{"formula": "Nb(110) + 4.3 S/nm² (adsorbed on the bare surface)", "case": "reaction S(g) → S(surface), cell area 0.92 nm²", "xc": "rev-vdW-DF2//r2SCAN+rVV10", "remark": "r2SCAN+rVV10 missed its lab check", "mean reaction energy (from zero up to this coverage) [eV]": -6.60}
{"formula": "initially clean InP(110) after adsorption of 1.4 Br atoms per nm²", "case": "reaction 1/2 Br2(g) → Br(surface), cell area 1.47 nm²", "xc": "RPA@PBEsol//r2SCAN+rVV10", "remark": "r2SCAN+rVV10 missed its lab check on metals", "mean reaction energy (from zero up to this coverage) [eV]": -1.32}
{"formula": "Ag(111) + 13.9 O/nm² (adsorbed on the bare surface)", "case": "reaction H2O(g) → O(surface) + H2(g), cell area 0.86 nm²", "xc": "RPBE//r2SCAN+rVV10", "remark": "r2SCAN+rVV10 missed its lab check; a rebuilt layer, which a real surface needn't reach", "mean reaction energy (from zero up to this coverage) [eV]": 2.37}
{"formula": "4H-SiC(0001):H (1 ML H on the top Si layer) after substitution of 3.1 H nm⁻² by Br", "case": "reaction H(surface) + HBr(g) → Br(surface) + H2(g), cell area 0.98 nm²", "xc": "(RPA+rSE)@PBEsol//r2SCAN+rVV10", "remark": "r2SCAN+rVV10 missed its lab check on metals; on the hexagonally stacked one of this polytype's two terraces", "mean reaction energy (from zero up to this coverage) [eV]": -1.00}
{"formula": "partially F-exchanged GaN(10-10) (4.1 OH per nm² replaced by F), originally with one OH on each top Ga and one H on each top N", "case": "reaction OH(surface) + HF(g) → F(surface) + H2O(g), cell area 0.99 nm²", "xc": "rev-vdW-DF2//r2SCAN+rVV10", "remark": "not checked against measurements", "mean reaction energy (from zero up to this coverage) [eV]": -0.23, "mean reaction energy (from 2.0 per nm² up to this coverage) [eV]": -0.23}
{"formula": "fluorinated m-ZrO₂(001) (7.5 bridging F nm⁻²) after exchange of 0.9 O nm⁻² for 2 F apiece", "case": "reaction O(surface) + F2(g) → 2 F(surface) + 1/2 O2(g), cell area 1.07 nm²", "xc": "HSE06//r2SCAN+rVV10", "remark": "not checked against measurements; a rebuilt layer, which a real surface needn't reach", "mean reaction energy (from zero up to this coverage) [eV]": -4.80}
{"formula": "Ge(111) terminated with 1 ML Cl (one per top Ge atom) and carrying an extra 1.6 Cl/nm²", "case": "reaction Cl(g) → Cl(surface), cell area 1.25 nm²", "xc": "r2SCAN+rVV10", "remark": "this method missed its lab check on metals; a rebuilt layer, which a real surface needn't reach", "mean reaction energy (from zero up to this coverage) [eV]": -1.89}
{"formula": "AlN(0001), with three F for every four top Al atoms, after replacing 1.0 N per nm² by 3 F each", "case": "reaction N(surface) + 3/2 F2(g) → 3 F(surface) + 1/2 N2(g), cell area 1.00 nm²", "xc": "r2SCAN+rVV10", "remark": "not checked against measurements; a rebuilt layer, which a real surface needn't reach; the polar slab has an unscreened field", "mean reaction energy (from zero up to this coverage) [eV]": -12.02}